La2Au4Zn3Ge (P-4m2); r2SCAN; reflectance at a wavelength of 450 nm 57 %; reflectance at a wavelength of 550 nm 64 %; reflectance at a wavelength of 633 nm 64 %; reflectance at a wavelength of 650 nm 63 %
Ba2InTiTe5 (Cmc2_1, no. 36); r²SCAN+rVV10; Bader partial charge averaged over Ba sites 1.41 e; Bader partial charge averaged over In sites 0.79 e; Bader partial charge averaged over Ti sites 1.46 e; Bader partial charge averaged over Te sites -1.01 e
Pd12Zn3As (P4/mmm, no. 123); r2SCAN; imaginary part of the interband dielectric function at 0.5 eV 97; imaginary part of the interband dielectric function at 0.75 eV 59; imaginary part of the interband dielectric function at 1 eV 41; imaginary part of the interband dielectric function at 1.25 eV 38; imaginary part of the interband dielectric function at 1.5 eV 28; imaginary part of the interband dielectric function at 2 eV 23
K2NbOF5 (I4, no. 79); r2SCAN; cell volume per atom 17.4 A^3/atom